r2SCAN meta-GGA run on tetragonal Mg₃HfZn₄ [I4/mmm] finished: unscreened Drude plasma energy = 4.65 eV, position of the lowest plasmon resonance = 12.90 eV, plasmonic figure of merit −ε′/ε″ at 633 nm = 0.28, solar absorptance of an opaque sample = 37 %, visible light transmittance of a 10 nm film = 20 %, hyperbolic bandwidth = 0.00 eV